At the r2SCAN+D4 level, InB₃Sb₄ (P-43m, #215) (remark: doubtful) shows an empirical-model Hv of 7.150 GPa, an aggregate compressional wave velocity V_P of 4.901 km/s, a transverse wave speed c_T in a polycrystalline solid of 2.809 km/s and a Θ_D (elastic) of 331.9 K. According to r2SCAN, CsInMn₂F₁₀ (Pmma, #51) has a calculated k-mesh bandgap (can be wider than the actual bandgap, values under 0.1 eV given as 0) of 0.00 eV. At the PBEsol level, Hf3ZrO8 (Amm2) (+1.6% uniaxial strain along [100], other dimensions held) shows a m_e* of 0.81 m0. At the GW (G0W0 from LDA) level, rutile SnO2 (P42/mnm) shows a calculated lowest direct bandgap of 2.698 eV. When it is measured, the band gap is 3.5 eV (rutile).